DFT results

At the r2SCAN+U level, rhombohedral BaMn2(PO4)2 in R-3 shows a formation energy of -2.71 eV per atom.

According to r2SCAN meta-GGA, orthorhombic RuP4H4 in I222 has a magnetic moment of 0.00 μ_B/atom.

According to r2SCAN meta-GGA, UCo2Si2 in I4/mmm has a shear modulus of elasticity of 96.3 GPa and a Young's modulus of elasticity of 239 GPa.

At the r2SCANh level, monoclinic Cu2MgZrO4 in C2/m shows a formation energy of -2.31 eV per atom.